First-principles data

Formula & Theory & Remark & Acceptor binding energy [eV] \\
\hline
cubic GaN, doped with 10^16 cm⁻³ Mg, grown at 800 °C with anion share 1 and 10^0 bar of hydrogen & VASP (PBEsol with hybrid band edges) & hydrogen from H2 or its compound with the anion, whichever gives it the lower chemical potential & 0.127 \\
3C-SiC:Al ([Al] = 10^19.2 cm⁻³, growth temperature 1600 °C, anion share 1) & HSE06 defect energies with charge correction & - & 0.0999 \\